First-principles data

r²SCAN+rVV10 predicts that Sr8O7 (P4/mmm) has an energy of formation of -2.78 eV per atom.

r2SCAN meta-GGA gives YHf3TiRu5 (R3m) a shear modulus of 90 GPa and a Young's modulus of 234 GPa.

r2SCAN meta-GGA predicts that Ba5Sc2Sn2O11F2 (I4/mmm) has an energy of formation of -3.12 eV per atom.

r2SCAN meta-GGA predicts that Cu3Ta6WO19 (P63/m) has a density of 8.66 g/cm³, an energy above competing phases of 67 meV/atom and a cohesive energy of 6.73 eV/atom.

HSE06 hybrid DFT gives KScSe2 (R-3m) a calculated least direct gap of 3.11 eV and a calculated band gap with spin-orbit coupling of 2.17 eV.

r2SCAN meta-GGA gives the (041) surface of Zr3As (Cmcm) a work function of 3.44 eV.

HSE06 hybrid DFT gives the neutral O vacancy (V_O) in Ag2BeSiO4 (Pca21) a change of the net moment by a vacancy of 0.00 μB.

r²SCAN+U+rVV10 gives Co6Ta2O9(TeO3)2 (R32) a net moment of 0.00 μB per atom.

r2SCAN meta-GGA predicts that RbGaSe2 (C2/c) has a density of 4.29 g/cm³, an energy above competing phases of -69 meV/atom and a cohesive energy of 3.31 eV/atom.

the study of adsorption in BEEF-vdW (on RPBE's structures) predicts that the (104) surface of Pt4Zn3Al (P4/mmm) (slab: large) has a spread of the adsorption energy of C over BEEF-vdW's ensemble of 0.35 eV, a spread of the adsorption energy of O over BEEF-vdW's ensemble of 0.35 eV and a spread of the adsorption energy of C less that of O over BEEF-vdW's ensemble of 0.53 eV.

HSE06 with spin-orbit coupling where it matters, at 300 K predicts that BaCdTe2 (I4/mcm) has a density-of-states mass of the holes in HSE06 of 0.49 mₑ.

HSE06 hybrid DFT predicts that La2BeGeO6 (R-3) has a calculated band gap of 5.27 eV.

r2SCAN meta-GGA gives the (151) surface of FePd5 (Cmmm) a surface energy of 1.73 J/m².

a learned potential (on structures that it relaxed and DFT didn't) gives zircon-type ZrSiO4 (ion: O, by: vacancy, directions: 1) (remark: here with no correction for the supercell's size) a migration barrier for O by vacancies along the easiest path, by a learned potential of 1.41 eV.

r2SCAN meta-GGA gives NaNi9Al10 (P3m1) (spin polarisation off) an energy of formation of -0.55 eV per atom.

r²SCAN+rVV10 predicts that Ba2HoInTe5 (Cmc21) has an energy of formation of -1.56 eV per atom.